First-principles data

Within r2SCAN+rVV10, the (11-1) surface of Ga2Si2O7 [C2/c] is found to have an E$_{surf}$ of 1.02 J m⁻².
Within r2SCAN+rVV10, the (310) facet of indium tin iodide InSn$_{2}$I$_{5}$ [I4/mcm, no. 140] is found to have an E$_{surf}$ of 0.24 J m⁻².
Within DFT (r2SCAN), the (021) surface of ScNiAl2 [Cmcm] (no spin) is found to have an E$_{surf}$ of 1.83 J m⁻².
Within r2SCAN+rVV10, the (0001) facet of yttrium indium selenide Y$_{2}$In$_{2}$Se$_{5}$ [P$\bar{3}$m1, no. 164] is found to have an E$_{surf}$ of 0.13 J m⁻².
Within DFT (r2SCAN), the (100) facet of titanium zinc oxide Ti$_{3}$ZnO [Pm$\bar{3}$m, no. 221] is found to have an E$_{surf}$ of 1.59 J m⁻².
Within DFT (r2SCAN), the (11-20) surface of Ca4ZnSe5 [R3m] is found to have an E$_{surf}$ of 0.38 J m⁻².
The (112) facet of praseodymium aluminum silicide PrAlSi [I4$_{1}$md, no. 109] was studied in r2SCAN+rVV10, where its E$_{surf}$ equals 1.28 J m⁻².
The (111) facet of CdSnGeAsP [P1, no. 1] was studied in DFT (r2SCAN) (remark: may be polar), where its E$_{surf}$ equals 0.72 J m⁻².
Within DFT (r2SCAN), the (110) surface of MgZnGa2 [P4/mmm] is found to have an E$_{surf}$ of 0.66 J m⁻².
The (10-14) surface of Sc2GeTe [R-3m] was studied in r2SCAN+rVV10, where its E$_{surf}$ equals 0.82 J m⁻².
The (21-31) surface of Ho3CrO6 [R-3] was studied in DFT (r2SCAN), where its E$_{surf}$ equals 1.44 J m⁻².
Within DFT (PBEsol), the (121) facet of perovskite CaNbO$_{3}$ is found to have an E$_{surf}$ of 1.40 J m⁻².
Within DFT (r2SCAN), the (41$\bar{1}$) facet of barium copper arsenide Ba$_{3}$Cu$_{4}$As$_{4}$ [C2/m, no. 12] is found to have an E$_{surf}$ of 0.60 J m⁻².
The (111) facet of hafnium tantalum boride HfTaB$_{2}$ [Amm2, no. 38] was studied in DFT (r2SCAN), where its E$_{surf}$ equals 3.07 J m⁻².
Within DFT (r2SCAN), the (11$\bar{1}$) facet of Rb$_{3}$BP$_{2}$ [C2/c, no. 15] is found to have an E$_{surf}$ of 0.22 J m⁻².
Within DFT (r2SCAN), the (10$\bar{1}$0) facet of Nb-V-Co compound Nb$_{2}$VCo$_{3}$ [P6$_{3}$/mmc, no. 194] is found to have an E$_{surf}$ of 2.89 J m⁻².
The (121) surface of MgMnTiS4 [Imma] was studied in DFT (r2SCAN), where its E$_{surf}$ equals 0.54 J m⁻².
The (10$\bar{1}$1) facet of barium ruthenium oxide BaRu$_{2}$O$_{6}$ [P$\bar{3}$1m, no. 162] was studied in DFT (r2SCAN), where its E$_{surf}$ equals 0.75 J m⁻².
Within DFT (r2SCAN), the (01-1) surface of Cu2ZnSiSe2S2 [P1] is found to have an E$_{surf}$ of 0.45 J m⁻².
Within DFT (r2SCAN), the (100) facet of hafnium nitride Hf$_{5}$N$_{2}$ [C2/c, no. 15] is found to have an E$_{surf}$ of 2.32 J m⁻².
Within DFT (r2SCAN), the (001) surface of Ba3SrMg2Si4O14 [Cm] is found to have an E$_{surf}$ of 1.02 J m⁻².
The (130) facet of Cd$_{2}$ZnSe$_{2}$S [Imm2, no. 44] was studied in r2SCAN+rVV10, where its E$_{surf}$ equals 0.63 J m⁻².
The (103) facet of Sr-Mg-Bi compound SrMgBi$_{2}$ [I4/mmm, no. 139] was studied in DFT (r2SCAN), where its E$_{surf}$ equals 0.48 J m⁻².
Within DFT (r2SCAN), the (010) facet of Ca$_{3}$Ge$_{2}$O$_{7}$ [Cmc2$_{1}$, no. 36] (remark: perhaps lowered by a distortion) is found to have an E$_{surf}$ of 1.12 J m⁻².